DFT results

crystal & symmetry & system & method & remark & result \\
\hline
B$_{2}$AlP$_{2}$As & P3m1 & - & WC & - & hole effective mass m$_{h}$* harmonically averaged over directions 0.335 m0 \\
Ga4P2AsSb & I-4 & +0.8% biaxial strain in the (110) plane & DFT-PBE & - & hole effective mass m$_{h}$* harmonically averaged over directions 0.132 m0 \\
cesium thallium trichloride (CsTlCl$_{3}$) & Fm-3m & -1% strain applied along the [110] axis & rSCAN & doubtful & hole effective mass m$_{h}$* harmonically averaged over directions 0.611 m0 \\
SnSi5C6 & R3 & -0.8% biaxial strain in the (0001) plane & GFN1-xTB (tight binding) & - & hole effective mass m$_{h}$* harmonically averaged over directions 1.030 m0; strain energy per atom 2.143 meV per atom; average of the two in-plane principal stresses (tension taken as positive) -3.768 GPa \\